Compound, Symmetry, Case, Method, Remark, Result
Cs6Au2IBr3, C2/m, -, r2SCAN+rVV10, -, V_zz(Au) 0.77 ×10²¹ V/m²; electric field gradient asymmetry η at the gold nucleus 0.79; Au NQCC (absolute value) 10.2 MHz; highest Au NQR frequency 5.58 MHz
tetragonal calcium wolframate, -, tungsten self-interstitial, r2SCAN with HSE06 band edges, further charges may be stable, configuration-coordinate crossing-point barrier for electron capture by the +3 charge state 1.35 eV
lithium gallium tungsten oxide LiGaW2O8, P2/c, "niobium replacing tungsten, growth conditions most conducive to defect formation", r2SCAN with HSE06 band edges, -, defect formation energy at the valence band maximum (q = 0) 2.12 eV; defect formation energy at the valence band maximum (q = -1) 3.19 eV
holmium gold oxide Ho3AuO6, P-1, -, r²SCAN, -, V_zz(Au) 12.3 ×10²¹ V/m²; electric field gradient asymmetry η at the gold nucleus 0.57; Au NQCC (absolute value) 163 MHz; highest Au NQR frequency 85.9 MHz
BaHfOS2, P4/mmm, -, HSE06 + spin-orbit coupling, -, S_undoped(900 K) with DOS scattering -1086 uV/K
VCoSi, Pnma, -, r²SCAN, -, mean Bader effective charge Q_B of V 1.11 e; mean Bader effective charge Q_B of Co -0.80 e; mean Bader effective charge Q_B of Si -0.31 e
ε-ZnO2H2(101) on cubic In2O3(100), -, -, r2SCAN+rVV10, -, work per unit area to separate the interface into two free surfaces 1.14 J/m²; interface dipole -1.37 eV
intermetallic Ca3Ga5, Cmcm, electrons in the conduction band, r2SCAN + spin-orbit coupling, "The undoped crystal's own electrons and holes change the coefficient by 10 μV/K or more up to 10²¹ per cm³ at 300 K, up to 10²¹ at 600 K and up to 10²¹ at 900 K, and the second set's often at heavier doping and lower temperature too. Those values, of which some even have their sign reversed, hang on the overlap, and on giving electrons and holes the same relaxation time. r2SCAN can close a real gap. HSE06 gives these bands no gap", Seebeck coefficient at 600 K and a carrier concentration of 1e+21 cm⁻³ 16 uV/K
Nb4AlC3 MAX phase, -, -, HSE06 + spin-orbit coupling, -, c-axis electrical conductivity per relaxation time σ/τ of the undoped material at room temperature 93 ×10¹⁸ per Ω m s; c-axis electrical conductivity per relaxation time σ/τ of the undoped material at 600 K 95 ×10¹⁸ per Ω m s; c-axis electrical conductivity per relaxation time σ/τ of the undoped material at 900 K 97 ×10¹⁸ per Ω m s
wurtzite ZnO, P63mc, Cl on O's site, HSE06, further charges may be stable, (+/0) defect level above the top of the valence band 2.49 eV
intermetallic BaMgAg2Au, Imm2, 197Au Mössbauer effect, r²SCAN, -, quadrupolar splitting for Au -2.10 mm/s; V_zz(Au) -19.3 ×10²¹ V/m²; electric field gradient asymmetry η at the gold nucleus 0.38
Ba2MgAg, R3m, -, r2SCAN+rVV10, -, mean atomic volume 43.0 Å³/atom
monoclinic potassium hexachlorotellurate(IV), -, -, r2SCAN+rVV10, -, √⟨u²⟩ per Cartesian component for Te at 298 K 0.147 angstrom
C14H16AuS6, P-1, -, r2SCAN+rVV10, -, V_zz(Au) 14.0 ×10²¹ V/m²; electric field gradient asymmetry η at the gold nucleus 0.74; Au NQCC (absolute value) 185 MHz; highest Au NQR frequency 101 MHz
intermetallic Hf3Co2IrGa3, P-62m, -, r²SCAN, -, V_zz(Hf) 4.99 ×10²¹ V/m²; electric field gradient asymmetry η at the hafnium nucleus 0.13; Hf NQCC (absolute value) 407 MHz; highest Hf NQR frequency 87.0 MHz
intermetallic Sr8PdCu2, C2/m, -, r2SCAN+rVV10, -, total DOS at the Fermi energy 0.79 per eV per atom; bare electronic specific heat coefficient γ 20.4 mJ/(mol K²)
intermetallic Ti8PtAg3, P4/mmm, -, r²SCAN, -, V_zz(Pt) -17.0 ×10²¹ V/m²; electric field gradient asymmetry η at the platinum nucleus 0.00
gold manganese germanide Au2MnGe, Pmma, -, r²SCAN, -, V_zz(Au) 17.7 ×10²¹ V/m²; electric field gradient asymmetry η at the gold nucleus 0.68; Au NQCC (absolute value) 234 MHz; highest Au NQR frequency 126 MHz
skutterudite IrSb3(110)/trigonal CaZn2P2(10-11), -, -, r2SCAN+rVV10 with HSE06 band edges, -, band offset VBM(film) − VBM(substrate) 0.26 eV; band offset CBM(film) − CBM(substrate) -0.54 eV
As10Te3, R-3m, -, r2SCAN+rVV10, -, unscreened plasma energy (minimum over polarisation directions) 1.35 eV
La3Au2, C2/m, -, r²SCAN, -, mean Bader effective charge Q_B of La 1.10 e; mean Bader effective charge Q_B of Au -1.66 e
Ti3GaC2, P63/mmc, -, HSE06 + spin-orbit coupling, -, c-axis electrical conductivity per relaxation time σ/τ of the undoped material at room temperature 63 ×10¹⁸ per Ω m s; c-axis electrical conductivity per relaxation time σ/τ of the undoped material at 600 K 68 ×10¹⁸ per Ω m s; c-axis electrical conductivity per relaxation time σ/τ of the undoped material at 900 K 73 ×10¹⁸ per Ω m s
cesium thallium fluoride Cs2TlF6, Fm-3m, -, r²SCAN, -, Curie temp. 53 K; Curie–Weiss temperature 238 K; spin stiffness D 270 meV Å²; exchange stiffness coefficient 0.56 pJ/m
hafnium pentatelluride (HfTe5), Cmcm, -, HSE06 + spin-orbit coupling, -, intrinsic Seebeck coefficient along the a axis at 900 K -18 uV/K; undoped c-axis Seebeck coefficient at room temperature -141 uV/K